At the HSEsol+SOC level, a 2D form of In₄Se₃S (remark: doubtful) shows an electron affinity of 4.31 eV.
At the HSE level, the La₂OSe₂ (110) surface (Cmc2₁) (16.1 Å thick layer) shows an electron affinity of 3.23 eV.
At the HSE level, the (010) surface of CuPS (Pnma) (7.1 Å film) shows an electron affinity of 5.33 eV.
According to DFT-LDA, the B₅As₃Sb₂ (100) surface (C2) (15.7 Å thick layer) has an electron affinity of 5.06 eV.
According to SOGGA, the NaMoF₆ (001) surface (Fm3̄m) (8.4 Å thick layer) has an electron affinity of 5.27 eV.
At the HSE level, the Cd₄ZnSTe₄ (112̄0) surface (R3m) (8.9 Å thick layer) shows an electron affinity of 3.66 eV.
According to SOGGA, the wolframite-type gallium orthotantalate (010) surface (11.2 Å thick layer) has an electron affinity of 4.22 eV.
At the HSE06+D3 level, a 2D form of TlOCl (thallium(III) oxychloride) (Pmmn) (2-layer) shows an electron affinity of 6.25 eV.
At the HSE level, the RbNbCl₆ (112̄0) surface (R3̄) (14.1 Å thick layer) shows an electron affinity of 5.04 eV.
At the DFT-LDA level, the (010) surface of Bi2Te2Se (P21/m) (8.7 Å film) (remark: doubtful: the cells may differ in a second way, such as a distortion that only some of them made, so their differences needn't come from the stated change) shows an electron affinity of 4.92 eV.
At the HSE level, the (11-20) surface of La2NiTiO6 (R-3) (5.6 Å film) (remark: not the ground state) shows an electron affinity of 2.04 eV.
At the DFT-LDA level, the (010) surface of Mg2GeO4 (Pbam) (9.0 Å film) shows an electron affinity of 3.45 eV.